Calculated properties

formula & symmetry & case & method & result & measured \\
\hline
ZnSiO$_3$ & R3c, #161 & - & rigid-ion Morse (force field) & bulk elastic modulus 190 GPa & ZnSiO3 (clinopyroxene P21/c): bulk modulus = 68 GPa (high-pressure phase) \\
Ca$_2$PdNiZn & Imm2, #44 & -1.5% (001) biaxial strain & PET-OMat-S (machine-learned potential) & V/N 20.2 Å³/atom & - \\
Cd$_2$Hg$_4$SOTe$_4$ & C2, #5 & - & DFT (PBEsol) & calculated energy band gap 0.00 eV & - \\
Ca2MgNi2 & Immm & - & HSE06 hybrid DFT & ΔH$_f$ -0.11 eV/atom & - \\